{"compound": "BaCaTi2O6", "space_group": "P4/mmm", "system": "-2% uniaxial strain along [001]", "method": "PET-OMAD-S (machine-learned potential)", "strain energy per atom [meV/atom]": 4.281, "uniaxial stress (+ tensile, − compressive) [GPa]": -5.939}